* ordered Zr0.75Ti0.25Se2 (R-3m): rVV10 bulk modulus 34 GPa
* Al1 Ga1 Te5 (I-4): PBEsol mean electronic relative permittivity 15.51, long-wavelength refractive index (mean over directions) 3.939
* At1 Te1 (P-1): LDA calculated band gap 0.0 eV
* Al1 Ba2 O6 Ru1 (Fm-3m): HSE12 (remark: not the ground state; doubtful: the differences between the cells may be largely numerical noise or rounding; without LO-TO splitting) highest zone-center phonon 764 cm⁻¹
* Al2 Ir3 Ta1 (P4/mmm): HSE06 density of states within about 0.2 eV of the Fermi level 0.228 states/eV per atom
* Hf1 O7 Si2 V1 (C2), at 3 GPa: PBEsol+SOC magnetic moment 0.3 μB per atom
* Cu2 Pd2 Zn1 (I4/mmm): optB88-vdW volume 14 Å³ per atom
* Sn2CuIn (P4/mmm): r²SCAN resistivity times mean free path, ρλ (along c) 8.888 10⁻¹⁶ Ω m²
* Ir1 O4 V1 (Cmmm): mBEEF density of states within about 0.2 eV of the Fermi level 0.483 states/eV per atom, spin polarisation near the Fermi level 27.23 %, largest spin moment on one atom 1.152 μB
* F3 N1 O4 Sn3 (R3): WC volume 17 Å³ per atom
* Cl6 Cs1 In2 Y1 (R3): PBEsol mean electronic relative permittivity 3.383, long-wavelength refractive index (mean over directions) 1.839, birefringence (extraordinary less ordinary index) -0.034
* Cu3 Sb1 (P6_3/mmc): MS1 formation energy 0.0 eV per atom; vs lab value: Cu3 Sb1 (phase not stated): formation enthalpy = -2.5 kcal/mol (298 K)
* ordered CdS0.2Se0.8 (R3m): HISS electron effective mass 0.14 electron masses
* Mg2ZnCdTe4 (Pm), -1.2% biaxial strain in the (001) plane: r²SCAN volume 32 Å³ per atom
* Ba2SrSnO (P4/mmm): LAK calculated band gap 0.0 eV
* orthorhombic Ba2SiO4: r2SCAN-L calculated band gap 5.0 eV
* Al1 Ni3 Ti2 (P4/mmm): HSE06 calculated band gap 0.0 eV
* Ca1 Sn2 Y1 (P4/mmm): HSEsol (remark: doubtful: the k-mesh, or the interpolation on it, may be too coarse) density of states within about 0.2 eV of the Fermi level 0.505 states/eV per atom, mean Fermi velocity 7.203 10⁵ m/s
* Hf1 Ni2 Pt1 (P4/mmm), on the lattice of HfPtPd2: SevenNet-0 (machine-learned potential) (remark: without LO-TO splitting) highest zone-center phonon 145 cm⁻¹
* Hf2 Pt1 S1 Se3 Te2 (Cm), +3% biaxial strain in the (001) plane: OFR2 calculated smallest direct gap 0.746 eV
* C1 Mo2 N3 Ta2 (Pm): LDA (remark: doubtful: it includes the strain energy of another functional's geometry) formation energy -1.0 eV per atom
* ordered Cs0.5Li0.5Br (P4/mmm): AM05 (remark: doubtful: the cell and its end members may not have kept one structure) energy of mixing from LiBr and CsBr in the Fm-3m structure 253.1 meV/atom
* Ni1 Te1 (R-3m), +1% uniaxial strain along [1-100]: r2SCAN+D3(BJ) lowest optical phonon at the zone centre (negative if imaginary) 80.47 cm⁻¹
* Ba2 Cu2 S1 Se1 Te1 (Cm): PBEsol (remark: without LO-TO splitting) highest zone-center phonon 272 cm⁻¹
* cristobalite-type PNO (I2_12_12_1), +1.6% uniaxial strain along [100], other dimensions held: PBEsol calculated smallest direct gap 5.445 eV
* Al1 Pt1 Sr2 (Amm2): PET-MAD-S 1.6 (machine-learned potential) bulk modulus 39 GPa
* cubic Mn2RuSn (F-43m): TM formation energy 0.0 eV per atom
* TaPd3Si2 (P4/mmm): r²SCAN lattice constant a 2.961 Å, lattice constant c 9.985 Å, density 10.55 g/cm³, mean distance to the nearest neighbour 2.595 Å, mean distance from Pd to its 13 nearest neighbours 2.792 Å
* Zr3NbSi2C2 (P3m1): r²SCAN volume 16 Å³ per atom
* B6 Ti2 W1 (R-3m): LDA (VWN) density of states within about 0.2 eV of the Fermi level 0.268 states/eV per atom
* ordered Cs0.5Rb0.5Br2 (C2/m): r2SCAN+SOC (remark: doubtful) hole mass (harmonic mean over directions) 1.191 m_e
* Au3 Ca2 (P-3m1): HISS density of states within about 0.2 eV of the Fermi level 0.312 states/eV per atom, elastic constant C11 54.38 GPa, elastic constant C12 43.33 GPa, elastic constant C13 28.31 GPa, elastic constant C33 86.32 GPa, elastic constant C44 1.78 GPa